Compound & Symmetry & System & Method & Remark & Result \\
\hline
SiO₂(101) (α-cristobalite, 4.9 single silanols/nm²) & - & band of the antisymmetric Si-O stretch of O bonded to two Si (one mode per cell) at the reacting site before the step O-SiMe3* + Si2Cl6 → O-Si(SiCl3)Cl2* + SiMe3Cl (earlier: SiMe3(NMe2) binds at O-H and loses NMe2 as HNMe2; SiCl3 = trichlorosilyl), 1.6 nm² supercell & rev-vdW-DF2 & such values missed their lab check in r2SCAN+rVV10 & harmonic wavenumber 1042 cm-1 \\
a free-standing (100) film of 8 cation layers cut from tetragonal (P42/nmc) Hf0.5Zr0.5O2 & - & indexed on a 3.6 × 3.6 × 5.2 Å cell, Hf and Zr in alternate planes, with 1 × (O added as a peroxide) on each face per 37 Å² cell & r2SCAN+rVV10 & not checked against measurements; it may have no barrier to the lower form; only metastable & mean bond length of O bound to 2 cations (at the face with the lower vacuum level) 2.00 Å; mean Bader charge of O bound to 2 cations (at the face with the lower vacuum level) -1.25 e; mean bond length of O bound to 3 cations (at the face with the lower vacuum level) 2.11 Å; mean Bader charge of O bound to 3 cations (at the face with the lower vacuum level) -1.30 e; mean bond length of peroxide O bound to 2 cations (at the face with the lower vacuum level) 2.21 Å; mean Bader charge of peroxide O bound to 2 cations (at the face with the lower vacuum level) -0.68 e \\
bare Nb(110) following bromine adsorption, 1.1 × 10¹⁴ cm⁻² Br added & - & removal of one surface atom as Nb(g), surface unit cell of 0.92 nm² & RPBE//r2SCAN+rVV10 & not checked against measurements; an upper bound & removal energy (at the easiest site found, with any ligands taken from the surface) 7.45 eV \\
Si-I & - & Pt_Si–Sb_Si, lowest-energy configuration for each charge state & HSE06 & the spin is unsure & lowest principal value of the elastic dipole (positive if it expands the crystal) (charge 0) -1.6 eV; middle principal value of the elastic dipole (positive if it expands the crystal) (charge 0) 5.9 eV; highest principal value of the elastic dipole (positive if it expands the crystal) (charge 0) 14.6 eV \\
bare RuAl(110) & - & ordered monolayer of the carboxylic acid C3H6O2 (R-COOH → RCOO* + ½ H2, R = ethyl), 5.32 molecules per nm², 2 per cell & BEEF-vdW on rev-vdW-DF2 geometries & not checked against measurements; r2SCAN+rVV10's magnetism here may be an artefact & reaction energy per molecule (from the uncoated surface and the gas, negative if favourable) -1.15 eV; work function of the uncoated surface 4.91 eV \\
gaseous Cr(CO)5(NCMe) & - & name: (acetonitrile)pentacarbonylchromium & ωB97X-D3(BJ) & - & largest C-Cr-N angle 180 degrees \\
β-Si₃N₄(101̄0) after N → 3 Br substitution at 4.5 sites/nm² on the clean surface & - & surface unit cell of 1.32 nm² & rev-vdW-DF2//r2SCAN+rVV10 & a rebuilt layer, which a real surface needn't reach & shift of the vacuum level from the unmodified surface (against the potential deep in the slab) -0.12 eV \\
amorphous ternary oxide containing indium and gallium in a mole ratio of 1 to 1 & - & O atom (bonded to 2 In and 1 Ga; 2.84 Å from the defect) at interstitial H (charge -1; as H on metal; nearest metals In at 1.7 Å, Ga at 2.7 Å, In at 2.8 Å, Ga at 2.8 Å and Ga at 3.4 Å) & r2SCAN & not checked against measurements; a learned potential made the glass; usually not the lowest form at this charge; without the cell's charged background, about 0.2 eV higher per unit of positive charge; with the core hole its sign may differ & initial-state O 1s binding-energy shift (relative to its element's mean in the defect-free film) 0.05 eV; initial-state O 1s binding-energy shift (relative to the same atom without the defect) -0.20 eV \\
bare tetragonal W2N(001), of the β-Mo2N type & - & ordered monolayer of the carboxylic acid C7H6O2 (R-COOH → RCOO* + ½ H2, R = phenyl), 3.64 molecules per nm², 2 per cell & optB88-vdW on rev-vdW-DF2 geometries & not checked against measurements; noisy by about 0.05 eV & work function of the uncoated surface 4.23 eV \\
amorphous ternary oxide containing gallium and zinc in a mole ratio of 2 to 1 & - & Ga atom (bonded to 4 O; to 5 O without the defect; 2.30 Å from the defect) at an O vacancy holding two H (charge +2; as one H on metal and a hydroxyl; the missing O was bonded to 2 Ga and 2 Zn; nearest metals Ga at 1.7 Å, Ga at 2.3 Å, Zn at 2.4 Å, Zn at 2.5 Å and Ga at 3.5 Å) & r2SCAN & not checked against measurements; a learned potential made the glass; without the cell's charged background, about 0.2 eV higher per unit of positive charge; with the core hole its sign may differ & initial-state Ga 1s binding-energy shift (relative to its element's mean in the defect-free film) -0.14 eV; initial-state Ga 1s binding-energy shift (relative to the same atom without the defect) 0.27 eV \\
(2×2)-O/Ru(0001), 0.25 ML in hcp hollow sites & - & band of the symmetric C-H stretch of CH3 bonded to N (one mode per cell) at the reacting site after the step SiMe3(NMe2) → SiMe3* + NMe2*, 1.0 nm² supercell & rev-vdW-DF2 & such values missed their lab check in r2SCAN+rVV10; the product may have lower forms & harmonic wavenumber 2886 cm-1 \\
second transition state in the aqueous cleavage of the Ge-O bond of GeH3-OH by acid hydrolysis with H3O⁺ & - & 3 further explicit waters, etchant at 1 mol/L, associative path; at this point: Ge-O breaks and H transfer & ωB97M-V/SMD//B3LYP-D4 & - & Ge-O Wiberg bond order (bond to the leaving group) 0.16; intrinsic atomic orbital charge on the central Ge 0.80 e; intrinsic atomic orbital charge on the leaving O -0.74 e \\
a shorted capacitor of tetragonal (P4mm) PbZr0.5Ti0.5O3 (001) between Rh-ended RhAl(001) electrodes & - & 16 cation planes thick, ending in (Zr,Ti)O2 below and PbO above, ordered alloy, CsCl-type RhAl strained to fit the film, abrupt single-domain model, polarized toward the top interface & PBEsol on r2SCAN+rVV10 geometries & not checked against measurements; the electrode is strained by up to 5.2% & out-of-plane electric field in the film (negative if it opposes the polarization) -1.4 MV/cm \\
wurtzite AlN & P63mc & Y on Al's site next to Zr on Al's site, charge -1, spin 1, about Cs symmetry, nucleus: Zr with 5 N at 2.10 to 2.79 Å, part of the defect and with the most spin & PBEsol on HSE06 geometries & hardly checked against measurements for such a metal; sensitive to the k-mesh; much of the isotropic part may be the PAW potential's error; the isotropic part is numerically unsure by about 3 MHz; the orbital term is left out, and may be large; the isotropic part lacks core polarization & isotropic ⁹¹Zr hyperfine coupling a 2.78 MHz \\
atomic N on the (111) facet of Rh precovered with 2.5 N,N′-dimethylacetamidinate ligands per square nanometre & - & 1.57 nm² cell, Me-amd: N,N'-dimethylacetamidinate & rev-vdW-DF2 & this method missed its lab check on clean surfaces & formation energy (against NH3(g) and H2(g)) 0.33 eV \\
theta-Al₂O₃ & C2/m, no. 12 & Si_Al–Si_Al, charge -1, spin 1/2, on the Al site with 4 O at a mean 1.77 Å and the Al site with 6 O at a mean 1.93 Å, about Cs symmetry, nucleus: O with 1 Si at 1.70 Å and 2 Al at 1.82 to 1.88 Å, 1.7 Å from the atom with the most spin, mean of 2 alike & DD-PBE0 on HSE06 geometries & this charge is never the stable one & isotropic ¹⁷O hyperfine coupling a -98.3 MHz; axial ¹⁷O hyperfine coupling b (A∥ = a + 2b) -11.9 MHz; quadrupole coupling eQVzz/h of ¹⁷O 3.53 MHz; net spin on the atom (in its Voronoi cell) 0.083 electrons \\